Calculated properties

Task: estimate the r2SCAN ΔSCF on r2SCAN+rVV10 geometries result for a C atom (in a molecule with no bond to the surface; bonded to 2 H, N and C) of intact adsorbed BuNH2 on (101)-oriented α-cristobalite SiO2 with surface concentrations of 2.4 × 10¹⁴ OSi(CH3)3/cm² and 2.4 × 10¹⁴ OH/cm² (coverage 0.61 per nm²) (remark: its lab check passed, but had no case like this; one of several forms of this termination).
Answer: BE(C 1s) relative to E_vac of the surface prior to adsorption (single-line experimental calibration) 290.52 eV

Task: estimate the optB88-vdW//rev-vdW-DF2 result for the reaction Co(tmeda)* → Co* + tmeda* on Si-terminated CoSi2(111) precovered with 2.7 Co per nm² (1.12 nm² cell, tmeda: tetramethylethylenediamine) (remark: the same calculation in rev-vdW-DF2 missed its lab check on clean surfaces' barriers; the barrier may be far too high, as the path may not begin at the reactant's lowest pose; the barrier may be far too high, as the top wasn't joined to the reactant; no saddle, as the path falls straight to the products).
Answer: E_a along the proposed path (from the adsorbed reactant) 0.97 eV and E_max(proposed path) − E(separately adsorbed products) 0.92 eV

Q: What does r2SCAN give for polar orthorhombic (Pca21) Hf0.75Zr0.25O2 with Ge on 6.25% of the cation sites (stress-free, one quasi-random Hf23Zr7Ge2O64 cell, single domain, axis 1 the long one and 3 along the polarization as counted from fluorite) (remark: not checked against measurements)?
A: The elastic constant C11 is 276 GPa, the elastic constant C22 is 388 GPa, the elastic constant C33 is 389 GPa, the elastic constant C23 is 132 GPa, the elastic constant C13 is 76 GPa and the elastic constant C12 is 109 GPa.

Task: estimate the r2SCAN result for the Lu–Cu complex (Lu_Hf–Cu_i) in monoclinic hafnium oxide (P21/c, #14) (charge -2).
Answer: Bader effective charge of an individual O atom at a distance of 4.1 Å from the defect center -1.36 e, Bader effective charge of an individual O atom at a distance of 5.5 Å from the defect center -1.30 e, Bader effective charge of an individual Hf atom at a distance of 5.6 Å from the defect center 2.63 e and Bader effective charge of an individual Hf atom at a distance of 5.9 Å from the defect center 2.64 e

Q: What does G0W0@ωB97X-D3(BJ)//ωB97X-D3(BJ) give for gaseous MoCpCl(CO)3 (name: tricarbonylchloro(cyclopentadienyl)molybdenum) (remark: not checked against measurements)?
A: The ionization energy of occupied level 19, counted from the highest, degenerate levels grouped is 19.0 eV, the ionization energy of occupied level 20, counted from the highest, degenerate levels grouped is 19.1 eV, the ionization energy of occupied level 21, counted from the highest, degenerate levels grouped is 22.9 eV, the ionization energy of occupied level 22, counted from the highest, degenerate levels grouped is 23.4 eV, the ionization energy of occupied level 23, counted from the highest, degenerate levels grouped is 23.5 eV and the ionization energy of occupied level 24, counted from the highest, degenerate levels grouped is 27.9 eV.

Task: estimate the rev-vdW-DF2 result for an antiparallel bilayer of H-WTe2 on SnS2 in AbC BaB stacking (sites lettered from the bottom, anions in capitals, strained to a common lattice) (remark: not checked against measurements; rough, as the gap is nearly or fully closed; a negative gap means that bands overlap).
Answer: calculated band gap -0.02 eV

Q: What does binary-encounter-Bethe (BEB) theory on G0W0 levels//ωB97X-D3(BJ) give for gaseous SeI (name: selenium monoiodide) (remark: not checked against measurements)?
A: The electron-impact ionisation rate coefficient for Maxwellian electrons at kT = 2 eV is 6.3e-16 m³/s, the electron-impact ionisation rate coefficient for Maxwellian electrons at kT = 3 eV is 4.2e-15 m³/s, the electron-impact ionisation rate coefficient for Maxwellian electrons at kT = 5 eV is 2.2e-14 m³/s and the electron-impact ionisation rate coefficient for Maxwellian electrons at kT = 10 eV is 9.4e-14 m³/s.

Task: estimate the HSE06 ΔSCF on r2SCAN geometries result for a Zn atom (neighbours O at 1.91, 1.96 and 2.11 Å; H at 1.56 Å; nearest metal Ga at 2.88 Å; 1.56 Å from the defect) at an O vacancy holding one H (charge -1; as H on metal; the missing O was bonded to 1 In, 1 Ga and 1 Zn; nearest metals Ga at 1.6 Å, In at 1.9 Å, Zn at 1.9 Å, Ga at 3.2 Å and In at 3.5 Å) in a-InGaZnO4 model prepared by cooling at 3 K/ps (remark: not checked against measurements; a learned potential made the glass; metals trap two of the electrons, and in HSE06 such forms are almost never as stable as charge +1; includes a lasting rearrangement of the glass; without the cell's charged background, about 0.2 eV higher per unit of positive charge).
Answer: Zn 2p binding energy relative to the average for zinc in the defect-free film -0.12 eV

Q: What does r2SCAN give for an In atom (bonded to 5 O; 2.64 Å from the defect) at interstitial H (charge +1; as a hydroxyl; nearest metals In at 2.6 Å, In at 2.6 Å, In at 2.7 Å, Zn at 2.8 Å and Zn at 2.9 Å) in amorphous In-Zn oxide (In:Zn = 2:1) (remark: not checked against measurements; a learned potential made the glass; without the cell's charged background, about 0.2 eV higher per unit of positive charge; with the core hole its sign may differ)?
A: The initial-state In 1s binding energy relative to the average for indium in the defect-free film is 0.20 eV and the initial-state In 1s core-level binding energy shift relative to the same atom in the defect-free structure is 0.43 eV.

Q: What does HSE06 give for a vacancy of Ga next to interstitial H in zinc-blende GaP (F-43m) (charge -1, spin 1/2, about Cs symmetry, nucleus: Ga with 4 P at 2.35 to 2.38 Å, 2.35 Å from the atom with the most spin, mean of 2 alike)?
A: The ∫(ρ↑ − ρ↓) dV over the atom's Voronoi cell is 0.012 electrons, the N_s↑ − N_s↓ in the atom's PAW sphere is -0.003 electrons and the d contribution to the site's PAW-sphere spin magnetisation is 0.011 electrons.

Task: estimate the r2SCAN on HSE06 geometries result for Ir on Zr's site in monoclinic ZrO2 (P21/c) (charge +2, spin 3/2, about C1 symmetry, nucleus: O with 1 Ir at 1.98 Å and 3 Zr at 2.23 to 2.42 Å, 1.98 Å from the atom with the most spin).
Answer: nuclear quadrupole coupling constant of ¹⁷O -4.63 MHz and ∫(ρ↑ − ρ↓) dV over the atom's Voronoi cell 0.146 electrons

Task: estimate the transition-state theory on r2SCAN+rVV10 result for the reaction SiCl2(g) + H* → SiHCl2* (insertion in a surface bond) at a surface Si atom on H-covered 3C-SiC(001)-2×1 (1.52 nm² cell) (remark: not checked against measurements).
Answer: log10 of the reaction rate per free site in s⁻¹ from the gas at 1 Torr and 1100 °C 1.0, log10 of the reaction rate per free site in s⁻¹ from the gas at 1 Torr and 1350 °C 1.2, log10 of the reaction rate per free site in s⁻¹ from the gas at 1 Torr and 1600 °C 1.4, log10(k/s⁻¹) from the adsorbed state at 1100 °C 10.1 and log10(k/s⁻¹) from the adsorbed state at 1350 °C 10.4